Simulation summary

1. Pt3S4Te2 (C2/m): r2SCAN+D3(BJ) lattice constant a 6.374 Å, lattice constant b 11.08 Å, lattice constant c 5.592 Å, density 8.167 g/cm³, mean distance to the nearest neighbour 2.462 Å, β of the conventional cell 94.00 °